Computed values

The (101) surface of L10 NiFe (P4/mmm) (12.4 Å film) was studied in CHGNet 0.3.0 (machine-learned potential), where its surface energy σ equals 1.08 J/m^2.
The point defect P_{O} in CsIO3 (R3m, rhombohedral) (sublattice concentration 1/27) was studied in r²SCAN, where its lattice constant a equals 6.743 Å, its c-axis lattice parameter equals 8.238 Å, its mean dopant–nearest-neighbour distance equals 2.364 Å and its volume change per atom equals 4.018 %.
KSi3P3 (Pnma, orthorhombic) was studied in PET-OMAD-S (machine-learned potential), where its mean atomic volume equals 22.5 Å3/atom.
Sn3CSi12 (P3m1) was studied in vdW-DF2, where its DOS near EF (about ±0.4 eV) equals 0.115 states/eV per atom.
Within GGA-PBEsol, Pd2PtNi5 (P4/mmm, tetragonal) is found to have a lattice constant a of 5.237 Å and a c-axis lattice parameter of 3.545 Å.
La2CuSi(110) surface (P4/mmm, tetragonal) (film thickness 10.3 Å) was studied in MACE-MPA-0 (machine-learned potential), where its surface energy σ equals 0.64 J/m^2.
Within MACE-MPA-0 (machine-learned potential), Hf2SiGeO8 (Cmmm, orthorhombic) is found to have a mean atomic volume of 10.7 Å3/atom.
The point defect Cu_{Au} in A15 Ti3Au (sublattice concentration 1/8) was studied in LDA (remark: doubtful: it includes the strain energy of another functional's geometry), where its energy of substitution equals 1.46 eV.
InBi(100) surface (P4/nmm, tetragonal) (film thickness 7.3 Å) was studied in GGA-PBE (remark: doubtful: it includes the strain energy of another functional's geometry), where its surface energy σ equals 0.33 J/m^2.
A (001) thin film of ScLuO3 (about 12 Å thick, orientation given in the ordered crystal's axes, with selenium in place of the outermost oxygen) was studied in rVV10, where its ionization energy equals 5.02 eV.
Within r²SCAN, CdGeO3(11-20) surface (R-3c, rhombohedral) (film thickness 5.3 Å) is found to have an electron affinity of 4.69 eV.
Within LDA, a sheet of Ta2WS6 (Cm) (1 layer) (remark: doubtful: it includes the strain energy of another functional's geometry) is found to have a ΔHf of -1.11 eV/atom.
SnGeO4 (P-421m, tetragonal) was studied in RPBE, where its computed band-gap energy equals 1.11 eV.
The (11-20) surface of CuPt-ordered In2AsSb (R3m) (8.9 Å film) was studied in GGA-PBEsol, where its electron affinity equals 4.02 eV.
Within GGA-PBEsol, Y2Sc4InGaN8 (Pm) is found to have a ΔHf of -1.46 eV/atom.
Within r²SCAN+rVV10, CdHg3Zn4Se8 (R3m, rhombohedral) is found to have an electron band mass of 0.04 m_0.